PBEsol predicts that the band of the bend of GeH bonded to three Ge (2 modes per cell) beside the reacting site before the step GeH4(g) → GeH3* + H* (at two bonded surface atoms (bare Ge and bare Ge)) on otherwise H-covered Ge(110) (1.4 nm² cell) (remark: not checked against measurements) has an infrared intensity (per cell, field normal to the surface) of 1.2 km/mol.
PBEsol gives a single Mn adatom on Ti(0001) with both in-plane lattice constants reduced by 3% (remark: the same calculation in r2SCAN+rVV10 missed its lab check on metal adatoms; the adatom is metastable, as it's lower once it enters or rearranges the surface; probably depends on the cell's size; the program warned about an electronic state; functionals disagree on its spin; the clean slab's structure differs between functionals) an adsorption energy from the free atom (negative if bound) of -3.870 eV.